DFT results

SiC in F-43m, no. 216, magnesium on the silicon sublattice at the C-core 30° Shockley partial dislocation, Burgers vector 1/6⟨112⟩, line along ⟨110⟩, glide plane (111), core structure: glide set, with its core atoms paired along the line, one defect per 12.3 Å of line by HSE06 on r2SCAN geometries (remark: the same calculation in r2SCAN missed its lab check in Si) → defect–dislocation interaction energy, attraction counted as positive, Fermi energy 0.53 eV above the valence band edge 1.63 eV, defect–dislocation interaction energy, attraction counted as positive, Fermi energy 2.23 eV above the valence band edge 0.92 eV
GaAs in F-43m, Se on As's site at the As core of the 90° Shockley partial, Burgers vector 1/6⟨112⟩, line along ⟨110⟩, glide plane (111), core structure: glide set, with the double-period reconstruction, one defect per 16.0 Å of line by HSE06 on r2SCAN geometries (remark: the same calculation in r2SCAN missed its lab check in Si; includes the potential of a charged line, which depends on the cell) → defect–dislocation interaction energy, attraction counted as positive, Fermi energy 0.25 eV above the valence band edge -0.10 eV, defect–dislocation interaction energy, attraction counted as positive, Fermi energy 1.11 eV above the valence band edge 1.75 eV
AlAs in F-43m, interstitial Cu at the Al core of the 90° Shockley partial, Burgers vector 1/6⟨112⟩, line along ⟨110⟩, glide plane (111), core structure: glide set, with the double-period reconstruction, one defect per 16.1 Å of line by r2SCAN (remark: this method missed its lab check in Si; includes the potential of a charged line, which depends on the cell) → defect–dislocation interaction energy, attraction counted as positive, Fermi energy 0.78 eV above the valence band edge 1.04 eV, defect–dislocation interaction energy, attraction counted as positive, Fermi energy 1.29 eV above the valence band edge 1.04 eV
C in Fd-3m, no. 227, interstitial H at the perfect 60° dislocation, Burgers vector 1/2⟨110⟩, line along ⟨110⟩, glide plane (111), core structure: glide set, with a 5/7 ring and its core atoms paired along the line, one defect per 10.1 Å of line by HSE06 on r2SCAN geometries (remark: the same calculation in r2SCAN missed its lab check in Si) → defect–dislocation interaction energy, attraction counted as positive, Fermi energy 0.05 eV above the valence band edge 3.18 eV, defect–dislocation interaction energy, attraction counted as positive, Fermi energy 4.3 eV above the valence band edge 5.09 eV
Ge in Fd-3m, no. 227, C_i at the 30° Shockley partial, Burgers vector 1/6⟨112⟩, line along ⟨110⟩, glide plane (111), core structure: glide set, with its core atoms paired along the line, one defect per 16.1 Å of line by HSE06 on r2SCAN geometries (remark: the same calculation in r2SCAN missed its lab check in Si; an electronic state is unsure) → defect–dislocation interaction energy, attraction counted as positive, Fermi energy 0.11 eV above the valence band edge 1.43 eV, defect–dislocation interaction energy, attraction counted as positive, Fermi energy 0.61 eV above the valence band edge 1.92 eV
InP in F-43m, no. 216, Cu substituting for In at the In-core 60° perfect dislocation, Burgers vector 1/2⟨110⟩, line along ⟨110⟩, glide plane (111), core structure: glide set, with a 5/7 ring and a single period, one defect per 16.7 Å of line by HSE06 on r2SCAN geometries (remark: the same calculation in r2SCAN missed its lab check in Si) → defect–dislocation interaction energy, attraction counted as positive, Fermi energy 0.24 eV above the valence band edge 2.01 eV, defect–dislocation interaction energy, attraction counted as positive, Fermi energy 1.2 eV above the valence band edge 0.90 eV
Si in Fd-3m, no. 227, substitutional Se on the Si site at a perfect 60° dislocation, Burgers vector 1/2⟨110⟩, line along ⟨110⟩, glide plane (111), core structure: glide set, with a 5/7 ring and its core atoms paired along the line, one defect per 15.4 Å of line by r2SCAN (remark: this method missed its lab check) → defect–dislocation interaction energy, attraction counted as positive, Fermi energy 0.21 eV above the valence band edge 1.12 eV, defect–dislocation interaction energy, attraction counted as positive, Fermi energy 0.34 eV above the valence band edge 1.27 eV
GaP in F-43m, no. 216, hydrogen interstitial at the Ga-core 30-degree Shockley partial, Burgers vector 1/6⟨112⟩, line along ⟨110⟩, glide plane (111), core structure: glide set, with its core atoms paired along the line, one defect per 15.4 Å of line by r2SCAN (remark: this method missed its lab check in Si; includes the potential of a charged line, which depends on the cell) → binding energy to the dislocation in charge state +1 (positive = attractive) 1.65 eV
GaN in P63mc, F on N's site at the threading edge (a-type) dislocation, Burgers vector 1/3⟨11-20⟩, line along [0001], glide plane (1-100), core structure: 5/7 ring, one defect per 10.4 Å of line by r2SCAN (remark: this method missed its lab check in Si) → Eb to the dislocation, attraction positive, EF − E_VBM = 51% of Eg, q = 0 at the core and +2 in the bulk 2.84 eV, binding energy to the dislocation in charge state +1 (positive = attractive) 3.82 eV, binding energy to the dislocation in charge state 0 (positive = attractive) 4.62 eV
Ta in Im-3m, no. 229, Ta-site Al impurity at the screw dislocation (b = 1/2⟨111⟩), 1/2⟨111⟩ dislocation, line along ⟨111⟩, one defect every 8.5 Å along the dislocation by r2SCAN on PBEsol geometries (remark: this method missed its lab check) → dislocation binding energy Eb (Eb > 0 means attraction) 0.27 eV
AlN in P63mc, no. 186, O substituting for N at an undissociated basal screw dislocation, Burgers vector 1/3⟨11-20⟩, line along ⟨11-20⟩, core structure: shuffle set, in the middle of a six-membered ring, one defect per 12.4 Å of line by r2SCAN (remark: this method missed its lab check in Si) → binding energy to the dislocation in charge state +1 (positive = attractive) 0.60 eV, binding energy to the dislocation in charge state 0 (positive = attractive) 1.96 eV, binding energy to the dislocation in charge state -1 (positive = attractive) 2.84 eV
W in Im-3m, no. 229, W-site Cr at an edge dislocation with b ∥ ⟨100⟩, ⟨100⟩(011) slip system, dislocation line along ⟨011⟩, one defect every 8.9 Å along the dislocation by PBEsol (remark: the same calculation in r2SCAN missed its lab check) → dislocation binding energy Eb (Eb > 0 means attraction) 1.43 eV